crystal, space group, case, theory, remark, result
TaIrO4, C2/m, "(100) surface, 11.9 Å film", r²SCAN+D3(BJ)-ATM, -, electron affinity 5.4 eV
W3Ta, Immm, -, HISS, -, computed band gap 0.0 eV
PtTl2Cl5Br, I4mm, "neutral interstitial H, 36-atom simulation cell", PBEsol, doubtful, net spin moment of the cell 0.500 μB; largest spin moment on one atom 0.225 μB
ZrFe6Ge4, R-3m, "(0001) slab, slab thickness = 19.7 Å", r²SCAN+rVV10, not the ground state, work function 5.2 eV
Zn5CuAg4, P4/mmm, "(110) slab, slab thickness = 4.2 Å", HSE06, -, work function 4.3 eV
Cd3Mg3SSe5, Cm, "Al-for-Cd substitution (site 2 of 3), 1 out of 9", r²SCAN, -, lattice constant a 15.56 Å; lattice constant b 4.257 Å; lattice constant c 10.07 Å; mean distance from the doped site to its 4 nearest neighbours 2.429 Å; change in volume per atom -0.364 %
Ga2Pd9Ta, I4/mmm, -, r²SCAN, -, energy of formation -0.5 eV/atom
YbLaO3, Pnma, "neutral interstitial Li, 40-atom simulation cell", r²SCAN, -, density of states within about 0.4 eV of the Fermi level 0.487 states/eV per atom
Ba4SbBr5, C2/m, -, mBEEF, -, hole mass (harmonic mean over directions) 1.866 m_e
Ag4Al5, I4/mmm, "(100) surface, 17.1 Å film", LDA, doubtful, density of states within about 0.2 eV of the Fermi level 0.357 states/eV per atom
Pt2Mo5Nb, P-4m2, "neutral Nb vacancy defect, 32-atom simulation cell", r²SCAN, -, density of states within about 0.4 eV of the Fermi level 0.961 states/eV per atom
Ta6Zn7, R-3m, -, r²SCAN+SOC, -, density of states within about 0.4 eV of the Fermi level 0.502 states/eV per atom
Al4AsSb3, I-42m, "neutral Sb vacancy defect (site 3 of 3), 32-atom simulation cell", r²SCAN, doubtful, net spin moment of the cell 0.333 μB; largest spin moment on one atom 0.053 μB
GaInLa2O6, P21/c, -, PBEsol, -, mean electron mass 0.51 m_e
Co4NiIn5, P4/mmm, "(110) surface, 4.4 Å film", r²SCAN, -, surface energy 0.9 J/m2
Cd3Zn2STe4, Cm, -, GW (G0W0@PBEsol), -, computed band gap 1.3 eV
Al3Ga2InSb4P2, P1, -, HSE12s, -, computed band gap 1.2 eV
Al4CoGd2Ge2, I4/mmm, -, PET-OMat-S (machine-learned potential), -, volume 19 Å³/atom
Mo2W2TaSi10, I4/mmm, "Sb-for-Si substitution (next to 1 Mo, 5 Si and 4 W), dopant: Sb, 10%", PBEsol, -, density of states within about 0.4 eV of the Fermi level 0.260 states/eV per atom
Ir3V, Pm-3m, "Ti-for-vanadium substitution, 1 out of 8", HSE06, -, substitution energy -1.3 eV
Y3Rh8Ga, Cm, "neutral Rh vacancy (site 1 of 4), 36-atom cell, from the pure elements", r²SCAN, doubtful: it includes the strain energy of another functional's geometry, defect formation energy 1.1 eV
VHfS4, P-3m1, "neutral vanadium on the Hf site, 36-atom simulation cell", MS1, -, density of states within about 0.4 eV of the Fermi level 0.368 states/eV per atom; spin polarisation near the Fermi level 85.81 %; net spin moment of the cell 7.179 μB; largest spin moment on one atom 1.393 μB
Ga5HfMg2, I4/mmm, "(100) slab, slab thickness = 6.0 Å", HISS, -, density of states within about 0.2 eV of the Fermi level 0.437 states/eV per atom
Sn3Si5Ge8, Pm, "Ga-for-Sn substitution (site 1 of 3), 1 out of 6", LDA, -, computed gap between filled and empty levels 0.000 eV